Computed values

| crystal | space group | case | theory | remark | result |
|---|---|---|---|---|---|
| GaAl$_{2}$P$_{3}$ | Cc | - | DFT (r2SCAN) | signs depend on the cell's orientation | ions' part of the Pockels coefficient (r33) -0.55 pm/V; ions' part of the Pockels coefficient (r62) -0.39 pm/V; ions' part of the Pockels coefficient (r21) -0.39 pm/V; ions' part of the Pockels coefficient (r11) 0.40 pm/V; ions' part of the Pockels coefficient (r42) 0.28 pm/V; ions' part of the Pockels coefficient (r51) 0.27 pm/V |
| Cs2SnAs2O6 | P-3m1 | at 300 K | DFT (r2SCAN) | - | lattice thermal conductivity 2.3 W/(m K); isotopically pure lattice thermal conductivity 2.3 W/(m K); lattice thermal conductivity in 100 nm grains 1.9 W/(m K); lattice thermal diffusivity 1.3 mm²/s; isochoric heat capacity 1.82 MJ/(m³ K); heat capacity weighted anharmonic linewidth percent of frequency 2.4 |
| orthorhombic Ni$_{4}$Nb$_{2}$O$_{9}$ | Pbcn | - | r2SCAN+U | - | isochoric specific heat at 298 K 0.508 J/(g K) |
| weberite-type Ag2NiCrF7 | Imma | - | r2SCAN+U | - | highest phonon frequency 629 cm-1; highest longitudinal phonon frequency at gamma 602 cm-1; mean phonon frequency 253 cm-1; Debye temperature of the mean phonon frequency 485 K; widest phonon gap 0 cm-1; zero point energy 47.0 meV/atom |
| MnV(PO$_{4}$)$_{2}$F$_{2}$ | P-1 | T/K = 300 | r2SCAN+U | - | frequency below which heat is carried in 100 nm grains (50%) 95 cm-1; frequency below which heat is carried in 100 nm grains (90%) 357 cm-1 |
| HfZr$_{2}$Pt$_{4}$Sb$_{4}$ | I-42m | - | DFT (r2SCAN) | - | mean on site force constant (Hf) 217 N/m; mean on site force constant (Zr) 206 N/m; mean on site force constant (Pt) 174 N/m; mean on site force constant (Sb) 158 N/m |
| Rb2Zn(H2P2O7)2·2H2O | P-1 | - | DFT (r2SCAN) | - | highest phonon frequency 3493 cm-1; highest longitudinal phonon frequency at gamma 3493 cm-1; mean phonon frequency 767 cm-1; Debye temperature of the mean phonon frequency 1471 K; widest phonon gap 901 cm-1; zero point energy 142.6 meV/atom |
| GaCrWO6 | P42nm | at 300 K | r2SCAN+U | - | lattice thermal conductivity 11 W/(m K); isotopically pure lattice thermal conductivity 11 W/(m K); lattice thermal conductivity in 100 nm grains 6.4 W/(m K); lattice thermal diffusivity 3.9 mm²/s; isochoric heat capacity 2.90 MJ/(m³ K); heat capacity weighted anharmonic linewidth percent of frequency 1.7 |
| EuIr4In2Ge4 | I-42m | - | DFT (r2SCAN) | - | mean phonon frequency (Eu) 83 cm-1; mean phonon frequency (Ir) 132 cm-1; mean phonon frequency (In) 124 cm-1; mean phonon frequency (Ge) 193 cm-1 |
| Mn$_{3}$Fe$_{2}$Ge$_{3}$O$_{12}$ | Ia-3d | - | r2SCAN+U | - | mean on site force constant (Mn) 88 N/m; mean on site force constant (Fe) 261 N/m; mean on site force constant (Ge) 566 N/m; mean on site force constant (O) 232 N/m |
| Y$_{2}$Ir$_{2}$Cu | Immm | - | PBEsol + spin-orbit coupling | - | highest phonon energy 29 meV |
| La$_{2}$Si$_{3}$O$_{9}$ | P6$_{3}$/m | T/K = 600 | DFT (r2SCAN) | - | frequency below which heat is carried (50%) 65 cm-1; frequency below which heat is carried (90%) 445 cm-1 |